Computed values

monoclinic VInTe4 [P2/m, #10], (001) biaxial strain, ε = +2.25%
functional: r2SCAN
density of states N(E) averaged over approximately E_F ± 0.2 eV: 0.672 states/eV per atom
spin polarization around the Fermi energy: 18.50 %
maximum spin magnetic moment on a single atom: 1.529 Bohr magnetons

Ti2MoN3 [P-3m1], at 5 GPa
functional: SCAN
density of states N(E) averaged over approximately E_F ± 0.2 eV: 0.487 states/eV per atom

tetragonal CuGaRbP2 [P-4m2, #115]
functional: r2SCAN+SOC
remark: doubtful
density of states N(E) averaged over approximately E_F ± 0.2 eV: 0.209 states/eV per atom

Ba4BiSb [I4mm], -0.8% biaxial strain in the (001) plane
functional: PBE
density of states N(E) averaged over approximately E_F ± 0.2 eV: 0.641 states/eV per atom
strain energy E_s: 0.784 meV/atom
average of the two in-plane principal stresses (tension taken as positive): -0.321 GPa

trigonal GeSi3C3Sn [P3m1, #156], uniaxially strained by -1% along [1-100]
functional: PBEsol
density of states N(E) averaged over approximately E_F ± 0.2 eV: 0.181 states/eV per atom

rhombohedral ordered InAs0.5Sb0.5 [R-3m, #166]
functional: PBE
density of states N(E) averaged over approximately E_F ± 0.2 eV: 0.544 states/eV per atom
average band velocity magnitude at E_F: 7.846 10⁵ m/s

hexagonal Mo3NbN4 [P-6m2, #187], (10-10) biaxial strain, ε = -1%
functional: PBE
density of states N(E) averaged over approximately E_F ± 0.2 eV: 0.338 states/eV per atom

cubic dicopper sulfide [F-43m, #216], in the Cu2Se lattice
functional: PBEsol
remark: doubtful
density of states N(E) averaged over approximately E_F ± 0.2 eV: 0.088 states/eV per atom

fcc gold
functional: PBEsol
density of states N(E) averaged over approximately E_F ± 0.2 eV: 0.284 states/eV per atom
average band velocity magnitude at E_F: 13.36 10⁵ m/s
melting point: 1064 K
observed: melting point = 1063 °C (bulk)

orthorhombic NbTiSi4 [F222, #22]
functional: LDA (VWN)
density of states N(E) averaged over approximately E_F ± 0.2 eV: 0.253 states/eV per atom

SnTiSe4, freestanding sheet, biaxial strain ε_∥ = +4.8%
functional: LDA (VWN)
remark: doubtful
density of states N(E) averaged over approximately E_F ± 0.2 eV: 0.375 states/eV per atom

fcc platinum
functional: PBEsol
density of states N(E) averaged over approximately E_F ± 0.2 eV: 1.786 states/eV per atom
average band velocity magnitude at E_F: 4.309 10⁵ m/s
G_VRH: 67.03 GPa
aggregate Young's modulus Y (VRH): 186.8 GPa
elastic constant C11: 360.8 GPa
elastic constant C12: 255.9 GPa
observed: shear modulus = 61 GPa (polycrystal, 291 K, pure, cast), Young's modulus = 170 GPa (polycrystal, wire), C11 = 347 GPa (fcc), C12 = 250.7 GPa (fcc, 298 K)